Calculated properties

CdGeS2 in I4/mcm was studied in rev-vdW-DF2, where its D(E_F) equals 0.364 states/eV per atom. Mn2AsBr in P3m1 (at 1 GPa) was studied in r²SCAN+rVV10, where its D(E_F) equals 0.248 states/eV per atom, its average electron speed at the Fermi level equals 1.773 10⁵ m/s and its largest on-site spin moment equals 4.010 Bohr magnetons.